First-principles data

With r²SCAN, we obtain for ThTi2Si2C (space group Pmma) a density of 6.59 g/cm³, an energy above competing phases of 74 meV/atom, a cohesive energy of 6.16 eV/atom and a states at Fermi level of 0.50 per eV per atom. Calculations on spinel Y2CdSe4 with r²SCAN+rVV10 yield a density of 5.05 g/cm³, an energy above competing phases of 3 meV/atom and a cohesive energy of 4.74 eV/atom. Calculations on CsAgFeF6 (cesium silver iron fluoride) (space group C2/c) with r²SCAN yield a density of 4.44 g/cm³, an energy above competing phases of -1 meV/atom and a cohesive energy of 3.83 eV/atom. With r²SCAN+rVV10, we obtain for CuZn2AlSe4 (copper zinc aluminum selenide) (space group P-42c) a density of 5.10 g/cm³, an energy above competing phases of 5 meV/atom and a cohesive energy of 3.53 eV/atom. With r²SCAN, we obtain for Ru7B3 (ruthenium boride) (space group P6_3mc) (without spin polarization) a density of 10.84 g/cm³, a cohesive energy of 6.41 eV/atom and a states at Fermi level of 0.81 per eV per atom. In the lab, Ru7B3 (P63mc) shows a density of 10.789 g/cm³ (X-ray). Calculations on silicon nitride imide (space group Cmc2_1) with r²SCAN yield a density of 2.74 g/cm³, an energy above competing phases of -20 meV/atom and a cohesive energy of 5.43 eV/atom. Calculations on potassium tetrafluoromanganate(III) (space group Cmc2_1) with r²SCAN+U yield a density of 3.24 g/cm³. Calculations on CsCuF3 (cesium copper fluoride) (space group C2/c) with r²SCAN yield a density of 4.64 g/cm³, an energy above competing phases of 17 meV/atom and a cohesive energy of 3.78 eV/atom.